Simulation summary

[harmonic transition-state theory on r2SCAN+rVV10//rev-vdW-DF2] reaction of Mo(acac)2* with H* to form Mo(acac)* and Hacac* on the Mo(111) surface, Hacac: acetylacetone (enol), acac: acetylacetonate (remark: the same calculation in rev-vdW-DF2 missed its lab check on barriers; a much lower path may exist; only an estimate, as no saddle converged): log10 of the forward rate constant in s⁻¹ (200 °C, per site at unit coverages) = -34.4, log10 of the forward rate constant in s⁻¹ (300 °C, per site at unit coverages) = -26.2, log10 of the forward rate constant in s⁻¹ (400 °C, per site at unit coverages) = -20.4, log10 of the backward rate constant in s⁻¹ (300 °C, per site at unit coverages) = -16.7